DFT results

DFT-r2SCAN run on Cs₅HBr₂F₂ [C2/m, No. 12] finished: average distance from F to its 6 nearest neighbors = 3.126 Å, average distance from Br to its 6 nearest neighbors = 3.543 Å